Simulation summary

KCdSbCl6 (space group P312); N12; mean electron effective mass 1.32 m_e
S8Sb4Si (space group F-43m); PBEsol+D3; mean electron effective mass 0.31 m_e
orthorhombic P2Si (space group Pnma); HSE06+D3(BJ) (remark: doubtful); mean electron effective mass 0.33 m_e
AgCl6Fr2Sc (space group Fm-3m); MS1; mean electron effective mass 0.60 m_e
LaSSe2Yb (space group Cmc2_1); DFT-PBEsol; mean electron effective mass 0.54 m_e
BaO6SnSrTi (space group F-43m); DFT-PBEsol (remark: doubtful); mean electron effective mass 3.01 m_e
Ag2In2GeO6 (space group C2/m); DFT-PBEsol; mean electron effective mass 0.40 m_e
GaI4Y (space group C2/m); DFT-r2SCAN (remark: doubtful); mean electron effective mass 0.90 m_e